DFT results

Formula; Space group; Method; Result
Ag2TiTe3; C2/m; HSE06 hybrid DFT; computed band gap 0.62 eV
Pd3Cu2Au7; Fmmm; r2SCAN meta-GGA; "plasma frequency 6.80 eV; rms Fermi velocity 9.69 ×10⁵ m/s; resistivity times mean free path 10.7 ×10⁻¹⁶ Ω m²; lowest plasma frequency 6.61 eV; highest plasma frequency 6.98 eV; resistivity times mean free path along best axis 10.1 ×10⁻¹⁶ Ω m²"